* CdP2 in Pna21: derived from r2SCAN+rVV10 and from the RPA on formation and cohesion (on r2SCAN's orbitals) negative of the RPA formation enthalpy per unit volume 1.01 kJ/cm³
* K2AsS3 in C2/m, #12: derived from r2SCAN and from the RPA on formation and cohesion (on r2SCAN's orbitals) negative of the RPA formation enthalpy per unit volume 4.97 kJ/cm³